Simulation summary

compound; space group; functional; remark; density of states within about 0.2 eV of the Fermi level [states/eV per atom]
Mg4PtPdGe2; P-6m2; DFT (PBEsol); -; 0.238
TaMo7; P4/mmm, no. 123; MS-PBEl; -; 0.500
Mo3Co3Ru2; Pmm2; AM05; doubtful; 1.278
LaY4Ga5; P4/mmm, no. 123; DFT (PBEsol); -; 0.423